First-principles data

Calculations on BAl3P2As2 [Cmm2] with optB88-vdW yield a calculated smallest direct gap of 0.979 eV.

Calculations on Sr3MgO4 [Pm-3m] with DFT-PBEsol yield a density of 4.702 g/cm³, a mean distance to the nearest neighbour of 2.493 Å, a lattice constant a of 4.987 Å and a mean distance from the Mg site to its 6 nearest neighbours of 2.493 Å.

With DFT-PBEsol, we obtain for MgIrLi2 [F-43m] a formation energy of -0.07 eV/atom.

With rVV10, we obtain for C25H20BrNO3 [P1] a longest distance from H to its first shell of neighbours of 1.103 Å.

With DFT-PBEsol, we obtain for Fe4Ni2GaSn [P-4m2] a magnetic moment of 1.22 μB/atom.

With PBEsol+D3(BJ), we obtain for Au2CdSiS3Se [Cm] an electron effective mass of 0.40 m_e.

With GW (G0W0@HSE06), we obtain for RbLiMoO4 [P63] a calculated smallest direct gap of 7.335 eV.

With MACE-MPA-0 (machine-learned potential), we obtain for Co2NiPd3 [P3m1] an elastic constant C44 of 54.15 GPa, a Poisson's ratio (Hill average) of 0.327, a longitudinal speed of sound in a polycrystal of 4.983 km/s, a transverse speed of sound in a polycrystal of 2.528 km/s and an elastic Debye temperature of 354.7 K.

With optB88-vdW, we obtain for Lu5BiS4 [Immm] (remark: doubtful: it includes the strain energy of another functional's geometry) a formation energy of -1.73 eV/atom.

Calculations on SrTaH7 [P2_1/m] (at 9 GPa) with DFT-HSE06 yield a longest distance from Ta to its first shell of neighbours of 1.987 Å and a change in volume of -13.32 %.

Calculations on C4H9Cl2F3O3PSeSb [P2_1/c] with r²SCAN+D3(BJ)-ATM yield a formation energy of -0.66 eV/atom.

Calculations on Zr2MnZn [P4/mmm] (at 5 GPa) with DFT-HSE06 yield a density of states within about 0.2 eV of the Fermi level of 0.602 states/eV per atom and a mean Fermi velocity of 3.757 10⁵ m/s.

Calculations on PdCo3Ni3 [R3m] with DFT-PBEsol yield a formation energy of 0.07 eV/atom.

With PET-OMat-S (machine-learned potential), we obtain for Hf2TaSi2 [P4/mbm] an elastic constant C44 of 122.8 GPa, a Poisson's ratio (Hill average) of 0.238, a longitudinal speed of sound in a polycrystal of 5.184 km/s, a transverse speed of sound in a polycrystal of 3.040 km/s and an elastic Debye temperature of 388.1 K.

Calculations on Sr2Ti2O5 [Pmmm] (on the lattice of Ba2Ti2O5) with PBEsol+DMFT yield a largest lasting moment of a d shell in the paramagnet of 0.497 μB, a largest instantaneous moment of a d shell of 1.346 μB and a mass enhancement of the quasiparticles of 1.950.

Calculations on Ru11Si5 [Pm-3m] with DFT-HSE06 yield a calculated band gap of 0.00 eV.